HISS run on O vacancy near the Al2O3/Ga-terminated GaAs(001) interface, 0.1 Å into the amorphous Al2O3 from interface 2, the lower cation-terminated (001) face of GaAs against Al2O3, at a site bonded to 1 Al + 2 Ga (remark: one site in one model; one charge is only metastable; the same calculation in HSE06 missed its lab check) finished: +1/0 CTL relative to the GaAs VBM = -0.12 eV, 0/-1 CTL relative to the GaAs VBM = 2.07 eV, -1/-2 CTL relative to the GaAs VBM = 1.81 eV
TASK run on Ga-on-As substitution close to the interface of a pseudomorphic Al0.25Ga0.75As layer on GaAs(001), 0.9 Å into the GaAs from interface 1, at a site bonded to 4 Ga (remark: one site in one model; one charge is only metastable; not converged with the cell's size; the same calculation in HSE06 missed its lab check) finished: +2/+1 CTL relative to the GaAs VBM = -0.42 eV, +1/0 CTL relative to the GaAs VBM = -0.11 eV
TASK run on As on Ga's site near the interface of HfO2 on GaAs(110), 1.1 Å into the GaAs from interface 2, the lower (110) face of GaAs against HfO2, at a site bonded to 3 As + 1 O (remark: one site in one model; includes a wider rearrangement of the stack; the defect moves or rebonds away from this site; not converged with the cell's size; the same calculation in HSE06 missed its lab check) finished: 0/-2 CTL relative to the GaAs VBM = 0.70 eV, -2/-4 CTL relative to the GaAs VBM = 1.37 eV